Calculations on an H atom (neighbours Ga at 1.54 Å (which has 3 O); nearest O at 2.28 and 2.49 Å) at an O vacancy with one H 2.0 Å away (charge -1; as H on metal; the missing O was bonded to 3 Ga; the metals nearest to the vacant site are Ga at 1.2 Å, Ga at 1.5 Å, Ga at 2.9 Å, Ga at 3.3 Å and Ga at 3.5 Å) in amorphous gallium zinc oxide with an atomic Ga:Zn ratio of 5:1 with HSE06 on r²SCAN geometries (remark: such values missed their lab check, which had only other elements; a learned potential made the glass; metals trap two of the electrons; includes a lasting rearrangement of the glass) yield an electric quadrupole coupling constant C_Q of the ²H nucleus of 0.079 MHz and an EFG asymmetry parameter η of 0.22.

With HSE06 on r²SCAN geometries, we obtain for an H atom (neighbours Ga at 1.76 Å (which has 5 O), In at 1.88 Å (4 O); nearest O at 2.47 and 2.50 Å) at interstitial H (charge -1; as H on metal; nearest metals Ga at 1.8 Å, In at 1.9 Å, Zn at 3.0 Å, In at 3.4 Å and In at 3.4 Å) in amorphous multicomponent oxide with In, Ga and Zn cations in a mole ratio of 3:1:1 (remark: such values missed their lab check, which had only other elements; a learned potential made the glass; usually not the lowest form at this charge) an electric quadrupole coupling constant C_Q of the ²H nucleus of 0.063 MHz and an EFG asymmetry parameter η of 0.24.

Calculations on an H atom (neighbours Zn at 1.64 Å (which has 3 O), Zn at 1.66 Å (3 O); nearest O at 2.47 and 2.57 Å) at an O vacancy with one H 4.0 Å away (charge -1; as H on metal; the missing O was bonded to 2 Ga and 2 Zn; the metals nearest to the vacant site are Ga at 1.3 Å, Zn at 1.8 Å, Zn at 2.1 Å, Zn at 3.2 Å and Zn at 3.4 Å) in amorphous gallium zinc oxide with an atomic Ga:Zn ratio of 1:1 with r2SCAN (remark: such values missed their lab check, which had only other elements; a learned potential made the glass; metals trap two of the electrons) yield an electric quadrupole coupling constant C_Q of the ²H nucleus of 0.072 MHz and an EFG asymmetry parameter η of 0.36.

With LAK on r²SCAN geometries, we obtain for an H atom (neighbours In at 1.86 Å (which has 4 O), In at 2.30 Å (5 O); nearest O at 2.61 and 2.75 Å) at an O vacancy holding one H (charge +1; as H on metal; the missing O was bonded to 3 In and 1 Zn; nearest metals In at 2.2 Å, In at 2.5 Å, Zn at 2.5 Å, In at 2.5 Å and In at 3.0 Å) in amorphous multicomponent oxide with In, Ga and Zn cations in a mole ratio of 1:3:6 (remark: such values missed their lab check, which had only other elements; a learned potential made the glass) an electric quadrupole coupling constant C_Q of the ²H nucleus of 0.038 MHz and an EFG asymmetry parameter η of 0.44.

Calculations on an H atom (neighbours Zn at 1.67 Å (which has 4 O), Zn at 1.79 Å (4 O), Zn at 2.04 Å (4 O); nearest O at 2.36 and 2.39 Å) at an O vacancy with one H 4.2 Å away (charge -1; as H on metal; the missing O was bonded to 1 In and 3 Zn; the metals nearest to the vacant site are Ga at 1.5 Å, In at 1.8 Å, Zn at 2.5 Å, Zn at 2.6 Å and Zn at 3.3 Å) in amorphous In-Ga-Zn oxide (In:Ga:Zn = 1:1:4) with HSE06 on r²SCAN geometries (remark: such values missed their lab check, which had only other elements; a learned potential made the glass; metals trap two of the electrons, and in HSE06 such forms are almost never as stable as charge +1) yield an electric quadrupole coupling constant C_Q of the ²H nucleus of 0.054 MHz and an EFG asymmetry parameter η of 0.38.

Calculations on an H atom (neighbours In at 1.75 Å (which has 4 O); nearest O at 2.56 and 2.69 Å) at an O vacancy with one H 2.8 Å away (charge -1; as H on metal; the missing O was bonded to 4 In; the metals nearest to the vacant site are In at 1.8 Å, In at 2.1 Å, In at 2.1 Å, In at 2.6 Å and In at 3.7 Å) in a-In$_2$O$_3$ with HSE06 on r²SCAN geometries (remark: such values missed their lab check, which had only other elements; a learned potential made the glass; it may ionize in a larger cell; metals trap two of the electrons, and in HSE06 such forms are almost never as stable as charge +1) yield an electric quadrupole coupling constant C_Q of the ²H nucleus of 0.055 MHz and an EFG asymmetry parameter η of 0.10.

With LAK on r²SCAN geometries, we obtain for an H atom (neighbours Ga at 1.74 Å (which has 3 O), Ga at 1.76 Å (3 O); nearest O at 2.65 and 2.70 Å) at an O vacancy holding one H (charge +1; as H on metal; the missing O was bonded to 1 In and 2 Ga; nearest metals Ga at 1.9 Å, Ga at 1.9 Å, In at 2.4 Å, In at 3.4 Å and Ga at 3.5 Å) in amorphous In-Ga oxide (In:Ga = 1:1) (remark: such values missed their lab check, which had only other elements; a learned potential made the glass; the sign means little, as η is near 1) an electric quadrupole coupling constant C_Q of the ²H nucleus of 0.047 MHz and an EFG asymmetry parameter η of 0.90.

Calculations on an H atom (of a hydroxyl; nearest O at 0.967 and 2.29 Å; its O has Ga at 1.99 Å (which has 5 O), Ga at 2.18 Å (6 O), In at 2.25 Å (6 O)) at interstitial H (charge -1; as a hydroxyl; nearest metals Ga at 2.4 Å, Ga at 2.7 Å, In at 2.7 Å, Ga at 2.8 Å and In at 3.2 Å) in amorphous indium gallium oxide with an atomic In:Ga ratio of 1:5 with r2SCAN (remark: such values missed their lab check, which had only other elements; a learned potential made the glass; it may ionize in a larger cell; metals trap two of the electrons, and in HSE06 such forms are almost never as stable as charge +1) yield an electric quadrupole coupling constant C_Q of the ²H nucleus of 0.299 MHz and an EFG asymmetry parameter η of 0.03.

Calculations on an H atom (of a hydroxyl; nearest O at 0.968 and 2.61 Å; its O has Zn at 1.99 Å (which has 4 O), In at 2.35 Å (6 O), Zn at 2.42 Å (5 O)) at interstitial H (charge -1; as a hydroxyl; nearest metals Zn at 2.4 Å, Zn at 2.7 Å, Zn at 2.7 Å, In at 2.8 Å and In at 2.9 Å) in amorphous indium zinc oxide with an atomic In:Zn ratio of 1:3 with r2SCAN (remark: such values missed their lab check, which had only other elements; a learned potential made the glass; it may ionize in a larger cell; metals trap two of the electrons, and in HSE06 such forms are almost never as stable as charge +1; includes a lasting rearrangement of the glass) yield an electric quadrupole coupling constant C_Q of the ²H nucleus of 0.301 MHz and an EFG asymmetry parameter η of 0.03.

Calculations on an H atom (neighbours In at 1.81 Å (which has 4 O), In at 1.86 Å (5 O); nearest O at 2.28 and 2.51 Å) at interstitial H (charge -1; as H on metal; nearest metals In at 1.8 Å, In at 1.9 Å, Ga at 2.6 Å, Ga at 3.0 Å and Ga at 3.1 Å) in amorphous indium gallium oxide with an atomic In:Ga ratio of 1:2 with r2SCAN (remark: such values missed their lab check, which had only other elements; a learned potential made the glass; usually not the lowest form at this charge; includes a lasting rearrangement of the glass) yield an electric quadrupole coupling constant C_Q of the ²H nucleus of 0.069 MHz and an EFG asymmetry parameter η of 0.21.

With HSE06 on r²SCAN geometries, we obtain for an H atom (neighbours Zn at 1.62 Å (which has 3 O), Zn at 1.71 Å (3 O); nearest O at 2.42 and 2.97 Å) at an O vacancy holding one H (charge +1; as H on metal; the missing O was bonded to 4 Zn; nearest metals Zn at 1.9 Å, Zn at 2.0 Å, Zn at 2.1 Å, Zn at 3.1 Å and Zn at 3.1 Å) in amorphous In-Zn oxide (In:Zn = 1:5) (remark: such values missed their lab check, which had only other elements; a learned potential made the glass) an electric quadrupole coupling constant C_Q of the ²H nucleus of 0.059 MHz and an EFG asymmetry parameter η of 0.58.

Calculations on an H atom (neighbours Zn at 1.60 Å (which has 3 O), Zn at 1.78 Å (2 O); nearest O at 2.85 and 2.91 Å) at an O vacancy holding two H (charge 0; as two H on metals; the missing O was bonded to 4 Zn; nearest metals Zn at 1.6 Å, Zn at 1.8 Å, Zn at 2.3 Å, Zn at 2.6 Å and Zn at 3.4 Å) in amorphous gallium zinc oxide with an atomic Ga:Zn ratio of 1:2 with LAK on r²SCAN geometries (remark: such values missed their lab check, which had only other elements; a learned potential made the glass) yield an electric quadrupole coupling constant C_Q of the ²H nucleus of 0.065 MHz and an EFG asymmetry parameter η of 0.35.